Calculations on V₃WP₄ (P-3m1) with PET-MAD-S 1.6 (machine-learned potential) yield a lowest optical phonon at the zone centre (negative if imaginary) of 110.5 cm⁻¹.
With MACE-MPA-0 (machine-learned potential), we obtain for Na₂H₂AsI (Pm) (remark: doubtful: it relaxed to a cell whose proportions differ from the given one's by over 8%) a lowest optical phonon at the zone centre (negative if imaginary) of -1496 cm⁻¹.
With GFN1-xTB (tight binding), we obtain for Al₄SbPAs₂ (Pm) a lowest optical phonon at the zone centre (negative if imaginary) of -35.62 cm⁻¹.
Calculations on TlAlPAs (P3m1) (on the lattice of InAlPAs) with PBE yield a lowest optical phonon at the zone centre (negative if imaginary) of 42.75 cm⁻¹.
With PBEsol, we obtain for Hf₂LaKO₆ (P4/mmm) a lowest optical phonon at the zone centre (negative if imaginary) of -58.57 cm⁻¹.
Calculations on GaSc₂N₃ (P-3m1) (-1.5% biaxial strain in the (0001) plane) with MACE-MPA-0 (machine-learned potential) yield a lowest optical phonon at the zone centre (negative if imaginary) of 111.3 cm⁻¹.
With PBEsol, we obtain for SnPd₂Li (Fm-3m) a lowest optical phonon at the zone centre (negative if imaginary) of 120.0 cm⁻¹.
With Stillinger-Weber (force field), we obtain for Zn₅CdS₄Se₂ (P3m1) a lowest optical phonon at the zone centre (negative if imaginary) of 39.60 cm⁻¹.
Calculations on SnZnO₂ (P4/nmm) with SevenNet-l3i5+D3(BJ) (machine-learned potential) yield a lowest optical phonon at the zone centre (negative if imaginary) of 16.42 cm⁻¹.
Calculations on CaF2-type NiSi₂ (+2.4% uniaxial strain along [001]) with GFN1-xTB (tight binding) yield a lowest optical phonon at the zone centre (negative if imaginary) of 154.2 cm⁻¹.
Calculations on alpha-Hf with LDA yield a lowest optical phonon at the zone centre (negative if imaginary) of 75.36 cm⁻¹.
Calculations on ordered ZnS₀.₅Te₀.₅ (R3m) (+1.5% uniaxial strain along [0001]) with MACE-MPA-0 (machine-learned potential) yield a lowest optical phonon at the zone centre (negative if imaginary) of 52.43 cm⁻¹.
With MACE-MPA-0 (machine-learned potential), we obtain for TaSi (P63/mmc) (at 1.5 GPa) a lowest optical phonon at the zone centre (negative if imaginary) of 30.83 cm⁻¹.
Calculations on AuCe₂O₄ (I4/mmm) with SevenNet-l3i5 (machine-learned potential) yield a lowest optical phonon at the zone centre (negative if imaginary) of -149.9 cm⁻¹.
With r²SCAN, we obtain for wurtzite HgSe a lowest optical phonon at the zone centre (negative if imaginary) of 18.44 cm⁻¹.
With r²SCAN, we obtain for Ga₂AgLi (Fm-3m) a lowest optical phonon at the zone centre (negative if imaginary) of 119.1 cm⁻¹.
With LDA, we obtain for AlInPt (F-43m) a lowest optical phonon at the zone centre (negative if imaginary) of 168.1 cm⁻¹.
With PBE, we obtain for AuHf₂ (I4/mmm) a lowest optical phonon at the zone centre (negative if imaginary) of 80.19 cm⁻¹.
With MACE-MPA-0 (machine-learned potential), we obtain for InPdLi₂ (F-43m) a lowest optical phonon at the zone centre (negative if imaginary) of 129.7 cm⁻¹.
With PET-OMAD-S (machine-learned potential), we obtain for ordered Sn₀.₅Ge₀.₅O₂ (I-4m2) (+2.4% uniaxial strain along [001]) a lowest optical phonon at the zone centre (negative if imaginary) of 149.6 cm⁻¹.
Calculations on B₅P₃As₂ (R3m) with GFN1-xTB (tight binding) yield a lowest optical phonon at the zone centre (negative if imaginary) of 110.9 cm⁻¹.
Calculations on NiPt₂CoSi₄ (Pm) with MACE-MPA-0 (machine-learned potential) yield a lowest optical phonon at the zone centre (negative if imaginary) of 68.20 cm⁻¹.
Calculations on AlRu₂Ti (P4/mmm) (+2% uniaxial strain along [001]) with PBEsol yield a lowest optical phonon at the zone centre (negative if imaginary) of 156.2 cm⁻¹.
With LDA, we obtain for MoP (P-6m2) (-2.25% biaxial strain in the (0001) plane) a lowest optical phonon at the zone centre (negative if imaginary) of 430.3 cm⁻¹.
With rigid-ion Morse (force field), we obtain for SnTiBa₂O₆ (Fm-3m) a lowest optical phonon at the zone centre (negative if imaginary) of 125.4 cm⁻¹.
With PET-MAD-S 1.6 (machine-learned potential), we obtain for ordered Ta₀.₅Nb₀.₅C (P-6) a lowest optical phonon at the zone centre (negative if imaginary) of 157.4 cm⁻¹.
With GFN1-xTB (tight binding), we obtain for BN (Fmm2) (-2.4% biaxial strain in the (010) plane) a lowest optical phonon at the zone centre (negative if imaginary) of 598.7 cm⁻¹.
Calculations on GaAuTe₂ (P-3m1) with PET-OMat-S (machine-learned potential) yield a lowest optical phonon at the zone centre (negative if imaginary) of 50.63 cm⁻¹.
Calculations on Cu₂O (Pn-3m) with RPBE yield a lowest optical phonon at the zone centre (negative if imaginary) of 78.08 cm⁻¹.
Calculations on Au₂In₂SbAs₂P (Pmm2) with PET-OMat-S (machine-learned potential) yield a lowest optical phonon at the zone centre (negative if imaginary) of 27.50 cm⁻¹.
With r²SCAN, we obtain for SrCl2 (Pnnm) a lowest optical phonon at the zone centre (negative if imaginary) of 45.46 cm⁻¹.
Calculations on WPt3 (I4/mmm) (-1.5% biaxial strain in the (001) plane) with EAM (force field) yield a lowest optical phonon at the zone centre (negative if imaginary) of 85.69 cm⁻¹.